Computed values

Crystal & Space group & Case & Theory & Remark & Result & observed \\
\hline
Cd$_{3}$FeCu$_{2}$O$_{6}$ & C2/m, no. 12 & - & AM05 & - & calculated band gap 0.0 eV & - \\
Na2HfCl4Br2 & I4/m & - & HSE06 & doubtful & hole conductivity effective mass (directional harmonic mean) 2.096 m_e & - \\
MgZn$_{3}$S$_{3}$Te & Pmn2$_{1}$, no. 31 & - & MACE-MPA-0 (machine-learned potential) & - & ΔH$_{f}$ -0.8 eV atom⁻¹ & - \\
Y$_{2}$NiP & Amm2, no. 38 & - & PBEsol+DMFT & - & maximum PM-phase persistent d-shell moment 0.052 μB; maximum instantaneous local moment of a d shell 1.021 μB; mass enhancement m*/m 1.075 & - \\
ScNi4Ag & F-43m & - & PET-OMat-S (machine-learned potential) & - & ΔH$_{f}$ -0.3 eV atom⁻¹ & - \\
zinc tin phosphide & P-4m2, no. 115 & - & LAK & - & ΔH$_{f}$ -0.3 eV atom⁻¹ & ZnSnP2 (I-42d): formation enthalpy -0.224 eV/atom \\
Al$_{2}$B$_{3}$N$_{5}$ & Imm2, no. 44 & - & TM & - & volume 8 Å^3/atom & - \\
Y2Ni2In & Immm & - & PET-OMat-S (machine-learned potential) & without LO-TO splitting & ω$_{max}$(Γ) 208 cm-1 & - \\
Ti$_{3}$RhMnCo & I4/mmm, no. 139 & - & PBEsol & - & compression modulus 201 GPa & - \\
Zr$_{6}$AlO & R-3, no. 148 & - & PBEsol & - & C$_{33}$ 207.8 GPa; C$_{44}$ 34.05 GPa; ν (Hill average) 0.343; longitudinal acoustic velocity (polycrystalline average) 5.152 km s⁻¹; aggregate shear-wave velocity V$_{S}$ 2.518 km s⁻¹; Debye temperature from elastic wave velocities 314.7 K & - \\
La$_{2}$InSi$_{2}$ & Immm, no. 71 & - & r2SCAN & - & ΔH$_{f}$ -0.7 eV atom⁻¹ & - \\
AgInGe$_{2}$O$_{6}$ & R3, no. 146 & - & SevenNet-0 (machine-learned potential) & without LO-TO splitting & ω$_{max}$(Γ) 680 cm-1 & - \\
Ga$_{2}$Ge$_{2}$O$_{7}$ & Fd-3m, no. 227 & - & LDA & - & calculated band gap 1.2 eV & - \\
Au$_{4}$Se$_{4}$Br$_{3}$Cl & P1, no. 1 & - & PET-OMAD-S+D3(BJ) (machine-learned potential) & - & volume 25 Å^3/atom & - \\
Y2ZrInO & P4/mmm & - & MACE-MPA-0 (machine-learned potential) & - & lowest zone-center optical phonon frequency (negative if imaginary) 95.49 cm-1 & - \\
chalcopyrite magnesium silicon phosphide & - & -2.25% uniaxial strain along [001], other dimensions held & HSE06 & - & calculated band gap 1.9 eV & unstrained MgSiP2 (chalcopyrite, I-42d): band gap 2.03 eV \\
Al$_{3}$NP$_{2}$ & P3m1, no. 156 & - & SCAN+rVV10 & - & electron effective mass m* 0.21 m_e & - \\
AgTeF$_{6}$ & Fm-3m, no. 225 & - & HSEsol & - & calculated band gap 0.0 eV & - \\
Ba$_{2}$OsBiO$_{6}$ & R-3, no. 148 & at 3 GPa & PBEsol & not the ground state & volume 15 Å^3/atom & - \\
CuPd2In3 & P4/mmm & - & PET-MAD-S 1.6 (machine-learned potential) & - & lowest zone-center optical phonon frequency (negative if imaginary) 55.83 cm-1 & - \\
alpha-VIr & Cmmm & -1.5% uniaxial strain along [100] & HSE06 & without LO-TO splitting & ω$_{max}$(Γ) 403 cm-1 & - \\
Sr2Ca2Bi2S & I4/mmm & -4.5% uniaxial strain along [001], other dimensions held & r2SCAN & - & calculated direct gap E$_{g}$,dir 1.126 eV & - \\
GaB$_{2}$As$_{2}$Sb & P3m1, no. 156 & - & r2SCAN & - & ΔH$_{f}$ 0.1 eV atom⁻¹ & - \\
Zr$_{2}$TiCu & P4/mmm, no. 123 & - & HSE06 & - & compression modulus 110 GPa & - \\
Cs2NaLiMn2Te4 & C222 & - & HSE06 & not the ground state & calculated band gap 2.4 eV & - \\
Ti$_{5}$TaAl$_{2}$C$_{4}$ & P3m1, no. 156 & - & SevenNet-l3i5 (machine-learned potential) & - & lowest zone-center optical phonon frequency (negative if imaginary) 49.30 cm-1 & - \\
CrCuTe$_{4}$ & P2/m, no. 10 & - & HSEsol & - & calculated band gap 0.0 eV & - \\
Y$_{3}$PdAg$_{2}$ & P4/mmm, no. 123 & on the lattice of Y3PdZn2 & PBEsol & - & near-Fermi-level density of states (DOS, window half-width ≈ 0.2 eV) 0.736 states/eV per atom & - \\
half-Heusler ZrRhBi & - & on the lattice of ZrRhSb & HSE06 & - & calculated direct gap E$_{g}$,dir 2.143 eV & - \\
Pb$_{5}$C$_{2}$Ge$_{3}$ & R3m, no. 160 & at 4 GPa & r2SCAN+SOC & - & near-Fermi-level density of states (DOS, window half-width ≈ 0.2 eV) 0.185 states/eV per atom & - \\
InAl$_{2}$P$_{2}$N & I-4m2, no. 119 & - & PBEsol & - & C$_{13}$ 77.24 GPa; C$_{33}$ 105.5 GPa; C$_{44}$ 51.07 GPa; ν (Hill average) 0.304; empirically predicted hardness H$_{V}$ 6.653 GPa; longitudinal acoustic velocity (polycrystalline average) 6.383 km s⁻¹ & - \\
LaGa$_{2}$Sb & P4/mmm, no. 123 & - & PBEsol & doubtful & mean Fermi speed 5.901 10⁵ m/s & - \\